Sc2PSe [#59] (under biaxial strain of +1.5% in the (001) plane) was studied in optPBE-vdW, where its electronic DOS in a window of about ±0.2 eV centered on the Fermi energy equals 0.392 states/eV per atom, its energy relative to the unstrained structure equals 4.876 meV atom⁻¹ and its direction-averaged in-plane stress σ_ip (positive for tension) equals 2.609 GPa.